cubic Laves phase Ir2Sc
functional: GGA-PBEsol
near-Fermi-level density of states (DOS, window half-width ≈ 0.2 eV): 0.648 states/eV per atom
VRH shear modulus G: 111.1 GPa
Hill-averaged Young's modulus: 288.6 GPa
elastic constant C11: 346.8 GPa
elastic constant C12: 184.8 GPa
elastic constant C44: 137.4 GPa